Simulation summary

A Ti_{Zr} center (site 1 of 2) in ordered Hf0.2Zr0.8Co (P4/mmm) (sublattice concentration 1/16) was studied in GGA-PBEsol, where its mean density of states in a window of roughly ±0.4 eV centred on E_F equals 1.032 states/eV per atom and its spin polarization P close to the Fermi level equals -1.87 %.
Within HSE12, B6 Hf1 Sc2 (P6/mmm) is found to have a calculated E_g of 0.00 eV.
A Ni_{Ta} center in wolframite-type ScTaO4 (sublattice concentration 1/4) was studied in GGA-PBEsol, where its calculated widest band gap in the vicinity of the Fermi level equals 2.219 eV and its calculated HOMO-LUMO gap equals 0.000 eV.
Within r2SCAN+SOC, a Ta_{W}⁰ center in C3 Nb1 Ta2 W1 (R3m) (28-atom supercell, referenced to the pure elements) (remark: doubtful: it includes the strain energy of another functional's geometry) is found to have a defect formation energy of -1.23 eV.
Within SevenNet-0 (machine-learned potential), a Vac_{W}⁰ center (site 1 of 3) in C1 N3 V1 W3 (P3m1) (32-atom supercell, referenced to the pure elements) is found to have a defect formation energy of 2.24 eV.
The (10-10) surface of Zr6CO2 (P-31m) (9.7 Å film) was studied in GGA-PBEsol, where its workfunction equals 3.11 eV.
A (101)-oriented surface of Al1 Pd2 Pt1 (I4/mcm) (4.4 Å thick film) was studied in r²SCAN, where its mean nearest-neighbour distance equals 2.499 Å, its geometric slab thickness excluding atomic radii equals 2.352 Å and its minimum interatomic distance equals 2.481 Å.
Within r²SCAN, an As_{Si} center in Hf1 Mn1 Si1 (Pnma) (dopant: As, 12.5%) is found to have a mean density of states in a window of roughly ±0.4 eV centred on E_F of 0.640 states/eV per atom, a spin polarization P close to the Fermi level of -14.98 %, a net spin magnetisation per cell of 19.32 μB and a largest local spin magnetic moment μ_spin of 2.717 μB.